According to r2SCAN+rVV10, amorphous Nb0.45Ta0.33Hf0.22O2.39 (remark: a learned potential made the glass; this method failed its lab check; its conductivities tend to be low) has a harmonic Allen-Feldman heat conductivity at 300 K of 0.656 W/(m K) and a thermal diffusivity coefficient at 300 K of 0.308 mm²/s.
At the r2SCAN+rVV10 level, amorphous silicon boron oxynitride (B/(Si+B) = 0.45, N/(N+O) = 0.37) (remark: a learned potential made the glass) shows a harmonic phonon specific heat at 100 K of 0.237 kJ/(kg K), a harmonic phonon specific heat at 150 K of 0.393 kJ/(kg K), a harmonic phonon specific heat at 200 K of 0.534 kJ/(kg K), a harmonic phonon specific heat at 250 K of 0.660 kJ/(kg K), a harmonic phonon specific heat at 300 K of 0.769 kJ/(kg K) and a harmonic phonon specific heat at 400 K of 0.942 kJ/(kg K).
At the HSE level, electrons trapped by the film itself in amorphous Ti–O (33.3 at.% Ti and 66.7 at.% O) (remark: this method missed its lab check; a learned potential made the glass) shows a standard deviation over sites of the vertical charge transition level above the VBM, charge -1 to 0 of 0.18 eV and a standard deviation over sites of the vertical charge transition level above the VBM, charge -2 to -1 of 0.30 eV.
At the r2SCAN+rVV10 level, amorphous Pb0.38Nb0.32Bi0.3O1.63 (remark: a learned potential made the glass) shows a harmonic phonon specific heat at 100 K of 0.148 kJ/(kg K), a harmonic phonon specific heat at 150 K of 0.195 kJ/(kg K), a harmonic phonon specific heat at 200 K of 0.229 kJ/(kg K), a harmonic phonon specific heat at 250 K of 0.254 kJ/(kg K), a harmonic phonon specific heat at 300 K of 0.271 kJ/(kg K) and a harmonic phonon specific heat at 400 K of 0.293 kJ/(kg K).